First-principles data

r²SCAN predicts that Cs2AgYF6 (Fm-3m) has a mean Bader charge (Cs) of 0.92 e, a mean Bader charge (Ag) of 0.79 e, a mean Bader charge (Y) of 2.35 e and a mean Bader charge (F) of -0.83 e.
r2SCAN+U predicts that Fe2Li4O5 (Cmmm) has an electron density of states mass of 16 m_e, an effective density of conduction states at 300 K of 1.6e+21 per cm³, a distance to the next conduction band of its spin of 0.08 eV, a hole mass of 0.79 m_e, a hole density of states mass of 2.7 m_e and an effective density of valence states at 300 K of 1.1e+20 per cm³.
r²SCAN predicts that B3Ca4DyO10 (Cm) has a bulk over shear modulus of 2.45, a longitudinal sound speed of 6.65 km/s, a transverse sound speed of 3.42 km/s, a mean sound speed of 3.83 km/s, a Debye temperature of 494 K and a minimum lattice thermal conductivity of 1.4 W/(m K).
r2SCAN+rVV10 gives Ba4OBr6 (P63mc) a mean Bader basin volume (Ba) of 26.8 Å³, a mean Bader basin volume (O) of 17.0 Å³ and a mean Bader basin volume (Br) of 38.9 Å³.